Simulation summary

At the r²SCAN on HSE06 geometries level, the Sc_Ga-Mn_Ga associate in α-gallium(III) nitride (charge +1, spin 3/2, about Cs symmetry, nucleus: Ga with 4 N at 1.93 to 1.97 Å, 3.19 Å from the atom with the most spin, mean of 2 alike) shows a quadrupole coupling eQVzz/h of ⁶⁹Ga of 12.7 MHz and a net spin on the atom (in its Voronoi cell) of 0.015 electrons.